Calculated properties

Compound & System & Method & Remark & Result \\
\hline
Ti$_{5}$Si$_{3}$ film grown by thermal ALD from successive TiCl$_{4}$, SiHCl$_{3}$ and H$_{2}$ exposures, in that order, on Si/Ti-terminated Ti$_{5}$Si$_{3}$(0001) & doses: 10 Pa for 2 s then 100 Pa for 10 s then 100 Pa for 10 s, with 5 s purges & a mean-field microkinetic model on RPBE//rev-vdW-DF2 (worse than guessing on published processes) & this model missed its lab check; some by-products' volatility is assumed; no growth of Ti5Si3; that may be false, as this functional puts deposition too far uphill & net Si deposition per ALD cycle at 100 °C 0.00 atoms/nm²; net Ti deposition per ALD cycle at 100 °C 0.00 atoms/nm² \\
thermal ALD of ZrSi2 on Si-terminated ZrSi2(021) (axes c < a < b) from ZrCp2Cl2, then SiH2Cl2 & doses: 10 Pa for 2 s then 100 Pa for 10 s, with 5 s purges & a mean-field microkinetic model on rev-vdW-DF2 (worse than guessing on published processes) & this model missed its lab check; the model has no sink for the precursor's carbon, so any that stays limits growth; some by-products' volatility is assumed; no growth of ZrSi2, with solid SiC favoured; that may be false, as this functional puts deposition too far uphill & net Si deposition per ALD cycle at 100 °C 0.00 atoms/nm²; net Zr deposition per ALD cycle at 100 °C 0.00 atoms/nm²; net Si deposition per ALD cycle at 300 °C 0.00 atoms/nm²; net Zr deposition per ALD cycle at 300 °C 0.00 atoms/nm² \\
WSi$_{2}$ thermal ALD with alternating WF$_{6}$ and Si$_{2}$H$_{6}$ pulses, WF$_{6}$ first, on Si-terminated tetragonal WSi$_{2}$(112) & doses: 10 Pa for 2 s then 100 Pa for 10 s, with 5 s purges & a mean-field microkinetic model on RPBE//rev-vdW-DF2 (worse than guessing on published processes) & this model missed its lab check; some by-products' volatility is assumed; saturation is unsure, as dense layers rebuild the surface; no growth of WSi2; that may be false, as this functional puts deposition too far uphill & net Si deposition per ALD cycle at 200 °C -0.0066 atoms/nm² \\
TiF$_{4}$/purge/SiH$_{3}$Cl/purge sequence for thermal ALD of TiSi$_{2}$ on Si-terminated C49-TiSi$_{2}$(021) (cell with a < c < b) & doses: 10 Pa for 2 s then 100 Pa for 10 s, with 5 s purges & a mean-field microkinetic model on rev-vdW-DF2 (worse than guessing on published processes) & this model missed its lab check; some by-products' volatility is assumed; saturation is unsure, as dense layers rebuild the surface; self-limited growth & net Si deposition per ALD cycle at 200 °C 6.0 atoms/nm²; net Ti deposition per ALD cycle at 200 °C 3.0 atoms/nm²; net Si deposition per ALD cycle at 300 °C 9.8 atoms/nm²; net Ti deposition per ALD cycle at 300 °C 4.9 atoms/nm² \\
three-pulse thermal ALD process for TaSi$_{2}$ with Ta(CH$_{3}$)$_{3}$Cl$_{2}$ first, Si$_{2}$Cl$_{6}$ second and H$_{2}$ third on Si-terminated TaSi$_{2}$(10$\bar{1}$2) & doses: 10 Pa for 2 s then 100 Pa for 10 s then 100 Pa for 10 s, with 5 s purges & a mean-field microkinetic model on optB88-vdW//rev-vdW-DF2 (worse than guessing on published processes) & this model missed its lab check; the model has no sink for the precursor's carbon, so any that stays limits growth; saturation is unsure, as dense layers rebuild the surface; no growth of TaSi2, with solid TaC favoured; that may be false, as this functional puts deposition too far uphill & net Si deposition per ALD cycle at 300 °C 0.00 atoms/nm²; net Ta deposition per ALD cycle at 300 °C 0.00 atoms/nm² \\